Computed values

## tetragonal Gd2MgSi2 (#127)
r²SCAN results
cell volume per atom: 22 A^3/atom

## CsBi2O5F (I41md)
r²SCAN results
formation enthalpy: -1.3 eV atom⁻¹

## zinc-blende manganese telluride
r²SCAN results
formation enthalpy: -0.6 eV atom⁻¹
observed: MnTe (P63/mmc): formation enthalpy -108.7 kJ/mol (298 K)

## NaLiBa2F6 (Cmc21)
r²SCAN results
magnetization M: 0.0 μB per atom

## cubic MnFe3N4 (#215)
r²SCAN results
magnetization M: 0.1 μB per atom

## orthorhombic YAcPdSe2S (#63), compare: mixture
PBE results
DFT-PBE energy gap Eg: 0.58 eV

## rhombohedral Eu2Co6Be9Si2 (#166)
PBE results
magnetization M: 0.0 μB per atom

## triclinic Rb3Tl7S5 (#1)
PBEsol results
cell volume per atom: 31 A^3/atom